Calculated properties

- Ti(NMe2)4 adsorbed on hydroxylated monoclinic ZrO2(-111), with 4.5 bridging OH per nm², molecularly adsorbed at 0.75 per nm²: r²SCAN+rVV10 (remark: a bond of the surface opens) shortest bond from adsorbate N to surface Zr 2.38 angstrom, shortest bond from adsorbate Ti to surface O 2.42 angstrom, length of the shortest O-H···N H-bond, measured from the surface H atom to the acceptor 1.96 angstrom, largest Ti-N bond length change, adsorbed minus free molecule 0.134 angstrom, largest C-N bond length change, adsorbed minus free molecule 0.032 angstrom, largest C-H bond length change, adsorbed minus free molecule -0.014 angstrom